* the first transition state in the aqueous cleavage of the Mo-O bond of MoO2(OH)-OMoO2OH (a cluster model of MoO3) by HF2⁻, 1 further explicit water, etchant at 1 mol/L, a path on which the metal first binds the new group; at this point: Mo-F forms and H transfer: B3LYP-D4/C-PCM Mo–O distance to the leaving group 1.886 angstrom, magnitude of the imaginary vibrational frequency 50 cm-1, length of the forming Mo–F bond 2.403 angstrom, entering group–reaction centre–leaving group angle 78 deg